Relaxed structures from a DFT study of interstitial H in amorphous In-Si-Zn oxide (In:Si:Zn = 3:1:2)

They can include metastable forms and reference structures, such as a clean host or a free molecule. Learned potentials proposed many of the starting structures, and made any amorphous part.

A periodic cell (HIn30O85Si10Zn20, charge +1), relaxed in r2SCAN:
146
Lattice="12.1885 0 0 0 12.1885 0 0 0 12.1885" pbc="T T T"
O 12.152 1.21 0.024
O 6.43 5.838 0.043
Si 3.165 0.386 0.116
In 3.212 9.234 0.242
O 5.396 3.278 0.351
O 3.786 6.884 0.408
O 2.365 3.821 1.145
O 7.098 11.142 1.112
In 2.059 5.996 1.24
O 11.395 3.278 1.287
O 10.406 6.797 1.263
O 1.495 8.168 1.282
Zn 9.157 11.064 1.332
Zn 1.092 2.25 1.394
O 6.907 8.046 1.445
O 3.277 1.035 1.64
In 11.567 8.651 1.606
O 4.149 10.481 1.648
In 5.338 6.626 1.787
O 11.808 10.848 1.807
In 9.887 4.555 1.996
In 4.176 3.022 2.132
Zn 6.756 0.534 2.234
Zn 8.626 7.614 2.269
In 5.973 9.746 2.348
O 9.609 9.333 2.404
O 8.819 0.43 2.526
O 0.817 0.93 2.826
O 8.579 3.092 2.838
O 4.292 8.116 2.829
O 5.91 2.103 2.868
O 5.123 4.952 2.971
O 8.48 5.801 3.019
Si 0.424 11.552 3.026
O 1.799 10.684 3.21
In 3.651 11.761 3.225
In 2.18 8.556 3.274
O 2.033 6.296 3.404
Si 9.072 1.662 3.511
In 6.832 3.902 3.655
O 12.027 8.204 3.723
O 5.774 11.514 3.656
O 10.608 2.018 3.907
O 3.16 3.211 3.957
O 11.046 4.753 3.958
O 6.522 8.751 4.205
Zn 1.74 1.887 4.256
O 11.647 11.35 4.318
In 10.388 9.606 4.399
Zn 4.773 8.095 4.707
Si 11.123 3.279 4.781
In 0.393 6.412 4.82
O 3.087 0.653 4.884
O 8.2 1.429 4.877
In 3.545 5.006 4.915
In 9.324 5.941 4.96
O 8.938 8.001 4.98
O 3.162 9.236 5.033
O 0.453 2.972 5.187
O 8.293 10.426 5.267
O 5.791 3.433 5.442
Si 7.638 8.929 5.357
In 6.785 12.056 5.407
Zn 4.377 2.073 5.627
O 7.638 5.007 5.566
O 4.539 6.592 5.778
O 10.104 3.509 6.029
O 1.696 5.384 6.088
Zn 12.141 11.515 6.202
O 10.937 6.403 6.267
O 1.215 8.08 6.439
O 10.868 9.864 6.423
Si 2.403 9.224 6.476
O 5.071 0.419 6.605
Si 6.749 4.108 6.616
O 3.56 3.579 6.702
O 1.669 10.677 6.743
O 6.91 8.625 6.792
Zn 3.088 12.14 6.804
In 9 1.794 6.934
O 10.833 0.563 6.962
In 1.513 3.407 7
Zn 9.57 11.159 7.185
O 7.771 0.023 7.258
O 1.746 1.353 7.392
O 7.459 2.99 7.488
Zn 10.6 4.813 7.476
Zn 2.094 6.62 7.599
In 11.376 8.164 7.578
O 3.545 8.858 7.588
O 5.971 5.056 7.688
In 5.325 7.121 7.654
O 11.995 3.657 8.149
Zn 6.035 0.312 8.339
Zn 11.561 1.7 8.452
In 4.288 4.111 8.61
O 9.493 8.285 8.626
O 3.653 6.253 8.673
O 0.478 6.651 8.724
In 7.533 9.532 8.68
O 9.401 5.082 8.915
O 9.623 1.928 9.032
Zn 1.142 10.854 9.012
O 2.935 11.501 8.985
O 4.693 1.996 9.134
O 5.768 10.635 9.085
O 9.267 10.912 9.064
Zn 8.53 6.697 9.171
O 12.089 9.447 9.159
In 2.571 1.374 9.338
O 6.698 7.491 9.276
Zn 3.949 9.845 9.284
O 2.256 3.598 9.408
O 0.41 0.532 9.668
In 0.366 4.813 9.896
In 9.096 3.584 10.299
In 9.17 0.376 10.392
O 7.094 0.502 10.381
In 0.658 7.89 10.5
O 2.641 8.578 10.49
In 10.014 9.469 10.463
H 0.294 0.824 10.607
O 6.977 3.683 10.611
Zn 3.466 6.641 10.613
O 4.533 4.739 10.679
O 11.41 3.334 10.784
O 7.845 9.611 10.847
In 5.69 1.867 10.943
O 11.387 6.334 11.011
O 8.964 7.321 11.207
O 1.754 5.712 11.298
In 6.239 10.928 11.307
O 2.685 1.705 11.428
Zn 2.767 3.791 11.37
In 6.837 7.845 11.446
Si 5.91 4.492 11.539
O 5.128 9.147 11.479
O 4.69 0.157 11.735
O 9.523 2.004 11.829
O 11.67 9.13 11.76
O 10.087 11.271 11.775
Si 10.048 6.334 11.891
Si 11.079 2.439 12.097
O 9.376 4.865 12.109
O 2.136 11.315 12.107
Zn 12.142 11.362 12.166

A periodic cell (HIn30O85Si10Zn20, charge +1), relaxed in HSE06:
146
Lattice="12.1885 0 0 0 12.1885 0 0 0 12.1885" pbc="T T T"
O 12.155 1.227 0
O 6.42 5.829 0.045
Si 3.177 0.387 0.105
In 3.219 9.236 0.239
O 5.373 3.27 0.333
O 3.785 6.86 0.429
O 7.09 11.115 1.129
O 2.368 3.813 1.16
In 2.064 5.986 1.242
O 11.388 3.275 1.281
O 10.437 6.818 1.253
O 1.503 8.165 1.28
Zn 9.144 11.067 1.33
Zn 1.073 2.253 1.396
O 6.901 8.031 1.472
O 3.285 1.03 1.628
In 11.582 8.659 1.589
O 4.138 10.443 1.678
In 5.336 6.615 1.796
O 11.84 10.841 1.791
In 9.893 4.552 2
In 4.173 3.026 2.13
Zn 6.76 0.524 2.244
Zn 8.648 7.622 2.249
O 9.63 9.344 2.401
In 5.964 9.733 2.363
O 8.819 0.461 2.504
O 0.825 0.92 2.829
O 5.903 2.108 2.842
O 8.578 3.11 2.866
O 4.293 8.084 2.855
O 5.149 4.943 2.97
O 8.537 5.823 3.011
Si 0.435 11.542 3.02
O 1.806 10.68 3.219
In 3.648 11.77 3.208
In 2.192 8.55 3.255
O 2.013 6.296 3.399
Si 9.077 1.671 3.511
In 6.811 3.863 3.67
O 12.019 8.195 3.707
O 5.766 11.524 3.656
O 10.612 2.029 3.904
O 3.174 3.236 3.958
O 11.055 4.755 3.965
Zn 1.748 1.903 4.249
O 6.491 8.794 4.244
O 11.635 11.327 4.29
In 10.398 9.572 4.389
Zn 4.754 8.103 4.738
Si 11.13 3.286 4.782
In 0.379 6.426 4.822
O 3.096 0.663 4.86
O 8.215 1.406 4.871
In 3.503 5.033 4.913
In 9.312 5.954 4.952
O 8.912 8.013 4.969
O 3.117 9.209 5.036
O 0.458 2.978 5.19
O 8.263 10.434 5.324
Si 7.622 8.936 5.38
In 6.772 12.065 5.408
O 5.857 3.347 5.475
O 7.628 5.011 5.544
Zn 4.365 2.08 5.639
O 4.546 6.579 5.788
O 10.118 3.498 6.032
O 1.687 5.412 6.09
Zn 12.089 11.503 6.174
O 10.912 6.411 6.259
O 1.15 8.092 6.421
O 10.835 9.851 6.408
Si 2.338 9.23 6.462
O 5.058 0.399 6.596
Si 6.785 4.093 6.615
O 3.56 3.61 6.687
O 1.629 10.692 6.718
O 6.914 8.593 6.816
Zn 3.066 12.144 6.778
In 9.01 1.786 6.93
O 10.816 0.552 6.975
In 1.518 3.428 6.999
Zn 9.527 11.15 7.175
O 7.748 0.066 7.254
O 1.779 1.389 7.388
O 7.558 3.051 7.514
Zn 10.594 4.806 7.472
Zn 2.115 6.664 7.602
In 11.364 8.172 7.577
O 3.443 8.844 7.59
O 5.976 5.019 7.678
In 5.369 7.058 7.657
O 12.014 3.678 8.151
Zn 6.017 0.278 8.33
Zn 11.558 1.72 8.451
In 4.283 4.107 8.604
O 9.51 8.287 8.649
O 3.681 6.257 8.671
O 0.5 6.672 8.735
In 7.512 9.495 8.71
O 9.431 5.086 8.941
O 9.631 1.919 9.042
Zn 1.123 10.893 8.982
O 2.927 11.516 8.955
O 4.707 1.999 9.136
O 12.088 9.465 9.141
O 5.76 10.607 9.099
O 9.216 10.899 9.058
Zn 8.561 6.699 9.212
Zn 3.922 9.854 9.233
In 2.59 1.385 9.325
O 6.706 7.469 9.291
O 2.271 3.601 9.395
O 0.426 0.557 9.654
In 0.378 4.832 9.897
In 9.104 3.585 10.295
In 9.152 0.378 10.379
O 7.089 0.479 10.417
In 0.648 7.93 10.479
O 2.637 8.564 10.512
In 10.002 9.485 10.459
H 0.31 0.844 10.59
O 6.994 3.668 10.638
Zn 3.456 6.626 10.621
O 4.552 4.733 10.661
O 11.424 3.357 10.781
In 5.696 1.86 10.939
O 7.838 9.588 10.859
O 11.412 6.358 11.011
O 8.969 7.309 11.224
O 1.769 5.666 11.313
In 6.237 10.909 11.325
O 2.705 1.699 11.41
Zn 2.78 3.785 11.373
Si 5.912 4.482 11.537
In 6.841 7.83 11.47
O 5.148 9.129 11.531
O 4.704 0.153 11.742
O 11.655 9.142 11.744
O 9.533 2.014 11.807
O 10.068 11.282 11.758
Si 10.077 6.34 11.895
Si 11.081 2.455 12.081
O 9.416 4.87 12.118
O 2.16 11.315 12.097
Zn 12.122 11.389 12.163

A periodic cell (HIn30O85Si10Zn20, charge +1), relaxed in r2SCAN:
146
Lattice="12.1885 0 0 0 12.1885 0 0 0 12.1885" pbc="T T T"
O 6.396 5.817 0.036
Si 3.243 0.317 0.151
In 3.212 9.173 0.219
O 5.465 3.194 0.374
O 3.722 6.894 0.42
O 7.07 11.179 1.029
O 2.37 3.702 1.145
O 11.354 3.205 1.229
In 1.957 5.944 1.204
O 1.449 8.142 1.249
Zn 1.02 2.239 1.313
Zn 9.12 11.033 1.295
O 10.368 6.706 1.388
O 6.889 7.939 1.531
In 11.541 8.628 1.564
O 3.416 0.853 1.706
In 5.254 6.613 1.798
O 11.753 10.87 1.752
In 9.871 4.509 1.985
In 4.16 2.92 2.123
Zn 6.736 0.539 2.205
O 3.964 9.795 2.161
In 6.064 9.766 2.224
O 9.571 9.305 2.312
Zn 8.599 7.529 2.385
O 8.802 0.343 2.537
O 8.567 2.977 2.687
O 0.801 0.968 2.764
O 5.114 4.829 2.812
O 5.877 2.041 2.978
Si 0.348 11.603 2.966
O 8.309 5.614 3.152
O 1.61 5.886 3.24
In 2.183 8.623 3.185
O 1.689 10.723 3.222
O 3.846 7.218 3.278
In 3.614 11.607 3.329
Si 9.071 1.612 3.469
In 6.842 3.865 3.483
O 5.752 11.484 3.565
O 12.017 8.262 3.671
O 10.591 2.009 3.875
O 10.921 4.741 3.927
O 3.28 3.224 4.039
O 6.346 8.757 4.132
Zn 1.762 1.933 4.188
O 11.521 11.419 4.228
In 10.32 9.633 4.301
In 3.429 5.3 4.537
Si 11.086 3.282 4.742
O 8.806 7.967 4.715
O 8.203 1.428 4.845
In 0.283 6.42 4.752
Zn 4.681 8.126 4.815
O 3.027 0.651 4.871
In 9.212 5.904 5.037
O 3.112 9.327 4.995
O 0.436 3.017 5.108
O 8.218 10.409 5.065
Si 7.547 8.927 5.215
In 6.772 12.074 5.321
Zn 4.444 2.248 5.536
O 6.257 3.821 5.456
O 4.544 6.561 5.848
O 10.058 3.506 5.994
O 1.732 5.466 5.987
Zn 12.058 11.515 6.086
O 10.901 6.411 6.225
O 1.104 8.11 6.331
O 10.772 9.84 6.333
Si 2.274 9.262 6.402
O 5.106 0.577 6.491
O 7.973 5.577 6.631
O 3.625 3.561 6.714
O 6.906 8.652 6.689
O 1.557 10.72 6.683
Zn 3.002 0.084 6.761
O 10.803 0.55 6.903
In 8.978 1.77 6.912
In 1.567 3.485 6.872
Si 6.939 4.296 6.865
Zn 9.55 11.143 7.151
O 7.752 12.16 7.191
O 1.636 1.435 7.402
Zn 10.581 4.793 7.459
Zn 2.085 6.668 7.536
In 11.322 8.156 7.526
O 3.35 8.819 7.542
O 7.567 3.044 7.628
In 5.264 7.002 7.703
O 5.925 4.98 7.935
O 12.058 3.708 8.071
Zn 5.978 0.302 8.27
Zn 11.655 1.719 8.316
In 4.214 4.031 8.648
Zn 8.37 6.536 8.593
O 9.427 8.192 8.556
In 7.489 9.482 8.585
O 3.568 6.203 8.707
O 0.476 6.673 8.715
O 2.881 11.538 8.843
Zn 1.057 10.888 8.857
O 9.697 1.908 8.977
O 9.582 5.155 9.039
O 5.671 10.569 9.028
O 9.243 10.833 9.009
O 12.052 9.44 9.087
Zn 3.823 9.854 9.144
O 4.649 1.911 9.16
O 6.681 7.457 9.211
In 2.504 1.369 9.364
O 2.226 3.537 9.481
O 0.379 0.492 9.623
In 0.325 4.836 9.874
O 7.075 0.458 10.229
In 9.092 3.576 10.24
In 9.159 0.347 10.273
In 0.662 7.948 10.447
O 2.691 8.57 10.443
In 9.924 9.355 10.431
H 0.225 0.764 10.565
O 6.983 3.663 10.609
Zn 3.433 6.571 10.628
O 11.41 3.32 10.749
O 4.508 4.664 10.733
O 7.766 9.558 10.731
In 5.737 1.837 10.913
O 11.444 6.389 11.133
In 6.228 10.892 11.187
O 1.751 5.635 11.299
Zn 2.743 3.733 11.394
O 9.044 7.472 11.401
In 6.9 7.773 11.438
O 2.66 1.595 11.494
Si 5.909 4.443 11.558
O 9.478 1.975 11.743
O 11.67 9.201 11.715
O 9.934 11.213 11.704
O 4.776 0.133 11.782
O 5.25 9.147 11.821
Si 10.058 6.348 11.949
Si 11.035 2.393 12.025
O 12.077 1.127 12.128
O 9.362 4.881 12.099
Zn 11.911 11.307 12.088
O 2.348 11.168 12.177

A periodic cell (HIn30O85Si10Zn20, charge +1), relaxed in HSE06:
146
Lattice="12.1885 0 0 0 12.1885 0 0 0 12.1885" pbc="T T T"
O 6.387 5.822 0.03
Si 3.292 0.317 0.153
In 3.224 9.159 0.22
O 5.469 3.192 0.364
O 3.713 6.884 0.449
O 7.044 11.146 1.047
O 11.35 3.206 1.222
O 2.38 3.686 1.169
In 1.956 5.936 1.219
Zn 1.008 2.234 1.314
O 1.452 8.143 1.262
Zn 9.072 11.02 1.303
O 10.375 6.72 1.378
O 6.864 7.944 1.545
In 11.552 8.631 1.557
O 3.446 0.858 1.706
O 11.809 10.852 1.738
In 5.247 6.613 1.806
In 9.881 4.518 1.988
In 4.174 2.934 2.129
Zn 6.732 0.538 2.205
O 3.974 9.782 2.173
O 9.582 9.312 2.303
In 6.06 9.763 2.269
Zn 8.597 7.535 2.369
O 8.793 0.376 2.508
O 8.579 3 2.706
O 0.823 0.956 2.766
O 5.142 4.833 2.799
O 5.889 2.06 2.96
Si 0.374 11.592 2.96
O 8.329 5.621 3.155
O 1.603 5.904 3.247
In 2.21 8.626 3.172
O 1.713 10.721 3.239
O 3.854 7.207 3.303
In 3.62 11.627 3.314
Si 9.077 1.622 3.463
In 6.848 3.87 3.48
O 5.744 11.495 3.574
O 11.993 8.259 3.657
O 10.598 2.01 3.871
O 10.917 4.739 3.929
O 3.3 3.256 4.045
Zn 1.783 1.95 4.185
O 6.329 8.764 4.16
O 11.523 11.399 4.196
In 10.323 9.618 4.288
In 3.412 5.321 4.547
Si 11.093 3.285 4.738
O 8.796 7.977 4.704
O 8.219 1.417 4.837
In 0.288 6.451 4.766
O 3.043 0.661 4.86
Zn 4.669 8.126 4.851
In 9.209 5.922 5.034
O 3.072 9.288 5.016
O 8.205 10.42 5.033
O 0.445 3.028 5.101
Si 7.55 8.942 5.216
In 6.781 12.085 5.317
O 6.263 3.797 5.447
Zn 4.466 2.274 5.55
O 4.555 6.555 5.874
O 10.084 3.486 6.001
O 1.741 5.498 5.996
Zn 12.017 11.514 6.055
O 10.889 6.415 6.218
O 1.016 8.127 6.296
O 10.735 9.837 6.318
Si 2.194 9.262 6.392
O 5.127 0.585 6.477
O 7.967 5.556 6.608
Zn 2.981 0.1 6.745
O 3.612 3.563 6.734
O 6.939 8.668 6.695
O 1.516 10.733 6.66
O 10.802 0.546 6.921
In 8.999 1.758 6.903
In 1.566 3.504 6.867
Si 6.954 4.266 6.85
Zn 9.543 11.139 7.168
O 7.765 12.163 7.177
O 1.644 1.461 7.412
Zn 10.593 4.788 7.452
In 11.307 8.169 7.522
O 7.591 3.02 7.601
Zn 2.112 6.715 7.557
O 3.201 8.785 7.571
In 5.308 6.912 7.718
O 5.938 4.916 7.936
O 12.082 3.728 8.08
Zn 5.981 0.286 8.256
Zn 11.667 1.732 8.322
Zn 8.395 6.538 8.611
O 9.44 8.194 8.571
In 7.469 9.467 8.595
In 4.204 4.016 8.661
O 3.599 6.191 8.721
O 0.496 6.683 8.73
Zn 1.046 10.913 8.828
O 2.882 11.545 8.807
O 9.7 1.904 8.982
O 9.577 5.136 9.027
O 5.662 10.553 9.024
O 9.211 10.82 9.021
O 12.049 9.453 9.066
Zn 3.802 9.848 9.114
O 4.654 1.912 9.171
O 6.692 7.437 9.202
In 2.518 1.369 9.363
O 2.235 3.526 9.499
O 0.396 0.504 9.623
In 0.349 4.847 9.884
O 7.069 0.442 10.232
In 9.105 3.579 10.241
In 9.139 0.352 10.257
In 0.632 7.986 10.428
In 9.889 9.349 10.439
O 2.657 8.543 10.469
H 0.242 0.77 10.562
O 7 3.664 10.623
Zn 3.403 6.558 10.642
O 11.413 3.342 10.748
O 4.519 4.655 10.732
O 7.742 9.538 10.732
In 5.759 1.847 10.901
O 11.448 6.408 11.127
In 6.217 10.879 11.191
O 1.753 5.587 11.337
Zn 2.76 3.715 11.413
O 9.031 7.458 11.4
In 6.887 7.765 11.445
O 2.684 1.572 11.49
Si 5.914 4.441 11.56
O 9.483 1.985 11.726
O 11.626 9.206 11.706
O 9.874 11.22 11.702
O 4.831 0.162 11.802
O 5.235 9.125 11.771
Si 10.067 6.355 11.948
Si 11.032 2.41 12.013
O 12.068 1.14 12.11
O 9.385 4.886 12.107
Zn 11.809 11.342 12.097
O 2.448 11.149 12.176

A periodic cell (HIn30O85Si10Zn20, charge -1), relaxed in r2SCAN:
146
Lattice="12.1885 0 0 0 12.1885 0 0 0 12.1885" pbc="T T T"
O 6.365 5.834 0.01
O 12.169 1.342 0.127
Si 3.246 0.386 0.19
In 3.144 9.316 0.223
O 5.418 3.259 0.346
O 3.642 6.729 0.456
O 2.385 3.782 1.129
O 7.113 11.12 1.115
In 1.812 5.974 1.214
O 10.239 6.902 1.174
O 11.284 3.301 1.328
O 1.529 8.325 1.279
Zn 9.2 11.106 1.287
Zn 1.051 2.343 1.431
O 6.879 8.011 1.434
In 11.587 8.719 1.523
O 11.89 10.928 1.586
O 3.336 1.014 1.713
H 0.174 5.749 1.718
O 4.124 10.502 1.683
In 5.25 6.602 1.752
In 9.882 4.645 1.997
In 4.176 3.028 2.126
Zn 6.739 0.52 2.222
Zn 8.618 7.647 2.209
In 5.95 9.727 2.32
O 9.622 9.386 2.364
O 8.808 0.475 2.479
O 0.823 0.95 2.809
O 4.334 8.142 2.817
O 5.911 2.1 2.87
O 8.578 3.139 2.876
Si 0.408 11.565 2.9
O 5.127 4.942 2.974
O 8.481 5.846 3.041
O 1.765 10.699 3.212
In 2.213 8.57 3.256
In 3.635 11.739 3.297
Si 9.061 1.683 3.495
O 2.166 6.395 3.586
In 6.808 3.893 3.678
O 11.994 8.183 3.657
O 5.769 11.515 3.663
O 10.601 2.008 3.898
O 3.155 3.211 3.959
O 11.036 4.752 3.981
Zn 1.732 1.887 4.236
O 6.527 8.778 4.2
O 11.591 11.333 4.176
In 10.396 9.557 4.345
Zn 4.786 8.074 4.7
Si 11.109 3.271 4.773
In 0.394 6.411 4.782
O 3.031 0.647 4.946
O 8.206 1.41 4.866
In 3.448 5.045 4.899
In 9.297 5.936 4.973
O 8.927 8.007 4.996
O 3.194 9.272 5.02
O 0.433 2.942 5.184
O 8.286 10.436 5.308
Si 7.628 8.938 5.364
In 6.763 12.073 5.412
O 5.808 3.366 5.471
Zn 4.343 2.065 5.631
O 7.602 5.013 5.597
O 4.552 6.57 5.772
O 10.085 3.487 6.018
O 1.618 5.325 6.118
Zn 12.105 11.485 6.077
O 10.921 6.376 6.248
O 1.218 8.047 6.375
Si 2.386 9.209 6.438
O 10.876 9.832 6.359
O 5.037 0.401 6.601
Si 6.739 4.075 6.641
O 3.501 3.541 6.695
O 1.619 10.648 6.696
O 6.873 8.621 6.779
O 10.806 0.496 6.915
In 9.018 1.769 6.938
Zn 3.038 12.152 6.886
In 1.456 3.35 7.025
Zn 9.525 11.11 7.112
O 7.727 0.036 7.264
O 1.606 1.31 7.49
O 7.489 2.981 7.508
Zn 10.606 4.77 7.472
In 11.331 8.116 7.526
Zn 2.049 6.586 7.586
O 3.499 8.822 7.57
O 5.917 4.99 7.708
In 5.272 7.061 7.664
O 11.941 3.563 8.174
Zn 5.972 0.296 8.346
Zn 11.616 1.464 8.524
O 9.428 8.259 8.546
In 4.221 4.017 8.613
O 3.599 6.195 8.667
O 0.41 6.588 8.658
In 7.487 9.511 8.663
O 9.33 5.039 8.847
Zn 1.036 10.829 8.89
O 2.905 11.47 8.907
O 9.657 1.888 9.015
O 9.232 10.876 9.001
O 4.63 1.916 9.134
Zn 8.482 6.667 9.117
O 12.063 9.335 9.095
O 5.713 10.599 9.109
O 6.631 7.476 9.255
Zn 3.878 9.816 9.262
In 2.343 1.251 9.492
O 2.203 3.505 9.451
O 0.319 0.223 9.796
In 0.322 4.76 9.871
In 9.165 0.349 10.35
In 9.096 3.563 10.278
O 7.085 0.479 10.352
In 0.647 7.794 10.45
In 10.021 9.448 10.385
O 2.644 8.558 10.471
O 6.964 3.672 10.582
Zn 3.435 6.606 10.632
O 4.51 4.688 10.659
O 11.319 3.371 10.814
O 7.832 9.588 10.821
In 5.671 1.851 10.913
O 11.295 6.271 10.947
O 8.87 7.253 11.082
O 1.699 5.739 11.164
In 6.244 10.903 11.31
Zn 2.754 3.783 11.379
In 6.811 7.827 11.435
O 2.787 1.698 11.487
Si 5.894 4.467 11.518
O 5.116 9.125 11.586
O 11.598 8.966 11.668
O 10.088 11.25 11.706
O 4.778 0.161 11.827
O 9.493 1.967 11.817
Si 9.965 6.326 11.831
Zn -0.001 11.656 11.829
Si 11.027 2.463 12.129
O 9.295 4.863 12.106
O 2.228 11.342 12.076

A periodic cell (HIn30O85Si10Zn20, charge -1), relaxed in HSE06:
146
Lattice="12.1885 0 0 0 12.1885 0 0 0 12.1885" pbc="T T T"
O 12.163 1.362 0.113
Si 3.261 0.395 0.175
In 3.142 9.344 0.213
O 5.413 3.251 0.334
O 3.645 6.668 0.473
O 2.39 3.761 1.131
O 7.104 11.09 1.134
In 1.817 5.946 1.191
O 10.279 6.931 1.168
O 11.281 3.311 1.325
O 1.547 8.334 1.268
Zn 9.185 11.108 1.289
Zn 1.04 2.338 1.429
O 6.874 7.999 1.449
In 11.609 8.731 1.507
O 11.919 10.929 1.567
O 3.342 1.015 1.697
H 0.198 5.762 1.725
O 4.123 10.47 1.708
In 5.253 6.589 1.754
In 9.883 4.642 2.004
In 4.176 3.037 2.121
Zn 6.74 0.505 2.237
Zn 8.642 7.661 2.185
In 5.942 9.711 2.34
O 9.643 9.4 2.362
O 8.804 0.504 2.461
O 0.833 0.941 2.811
O 4.343 8.111 2.836
O 5.896 2.095 2.855
O 8.572 3.154 2.903
Si 0.422 11.556 2.89
O 5.164 4.927 2.957
O 8.541 5.877 3.031
In 2.233 8.558 3.233
O 1.776 10.693 3.207
In 3.633 11.751 3.275
Si 9.063 1.691 3.496
O 2.15 6.404 3.617
O 11.986 8.174 3.638
In 6.786 3.847 3.692
O 5.76 11.521 3.669
O 10.603 2.021 3.894
O 3.169 3.241 3.959
O 11.04 4.757 3.992
O 11.59 11.309 4.147
Zn 1.739 1.908 4.226
O 6.5 8.808 4.237
In 10.416 9.523 4.333
Zn 4.768 8.074 4.727
Si 11.114 3.279 4.774
In 0.386 6.433 4.801
O 3.035 0.658 4.915
O 8.218 1.389 4.861
In 3.401 5.066 4.917
In 9.285 5.956 4.964
O 8.905 8.026 4.99
O 3.155 9.244 5.023
O 0.438 2.95 5.188
Si 7.611 8.944 5.39
O 8.242 10.446 5.374
In 6.748 12.083 5.418
O 5.869 3.291 5.502
Zn 4.335 2.07 5.631
O 7.595 5.016 5.574
O 4.551 6.556 5.787
O 10.098 3.474 6.022
Zn 12.058 11.477 6.05
O 1.607 5.345 6.143
O 10.896 6.388 6.245
O 10.845 9.821 6.341
O 1.153 8.058 6.357
Si 2.325 9.21 6.423
O 5.016 0.382 6.585
Si 6.776 4.065 6.638
O 3.499 3.552 6.685
O 1.582 10.657 6.672
O 6.873 8.585 6.804
O 10.786 0.482 6.924
In 9.025 1.761 6.939
Zn 3.012 12.153 6.854
In 1.458 3.362 7.032
Zn 9.485 11.104 7.106
O 7.696 0.089 7.268
O 1.612 1.327 7.486
O 7.585 3.046 7.528
Zn 10.593 4.761 7.466
In 11.316 8.125 7.527
Zn 2.071 6.628 7.6
O 3.397 8.802 7.576
O 5.92 4.952 7.697
In 5.311 6.997 7.671
O 11.954 3.585 8.179
Zn 5.939 0.281 8.337
Zn 11.613 1.472 8.522
In 4.221 3.997 8.605
O 9.436 8.267 8.566
O 3.628 6.191 8.67
O 0.429 6.614 8.672
In 7.465 9.483 8.686
O 9.373 5.054 8.885
Zn 1.02 10.851 8.864
O 2.895 11.477 8.883
O 9.665 1.881 9.026
O 9.182 10.869 8.997
O 4.664 1.908 9.132
O 12.052 9.351 9.079
O 5.706 10.583 9.116
Zn 8.509 6.673 9.153
Zn 3.858 9.819 9.22
O 6.638 7.455 9.268
O 2.219 3.489 9.421
In 2.345 1.249 9.477
O 0.329 0.237 9.79
In 0.325 4.779 9.865
In 9.148 0.354 10.341
In 9.11 3.567 10.278
O 7.086 0.457 10.403
In 0.634 7.833 10.433
In 10.006 9.464 10.38
O 2.632 8.543 10.493
O 6.987 3.66 10.603
O 4.53 4.664 10.637
Zn 3.428 6.593 10.639
O 11.329 3.396 10.815
O 7.818 9.57 10.828
In 5.687 1.847 10.912
O 11.326 6.297 10.956
O 8.882 7.257 11.105
O 1.72 5.675 11.164
In 6.24 10.888 11.328
Zn 2.765 3.777 11.367
O 2.803 1.692 11.461
Si 5.9 4.456 11.512
In 6.814 7.819 11.453
O 5.119 9.113 11.607
O 11.586 8.988 11.653
O 10.067 11.262 11.692
O 4.794 0.164 11.835
O 9.501 1.986 11.802
Si 9.996 6.343 11.841
Zn 12.162 11.679 11.822
Si 11.027 2.487 12.12
O 9.331 4.881 12.119
O 2.259 11.345 12.063
O 6.357 5.831 12.187
